Computed values

NaTiAsCl [R3m], (11-20) facet, 3.5 Å slab / DFT (LDA) / surface energy per unit area: 0.51 J m-2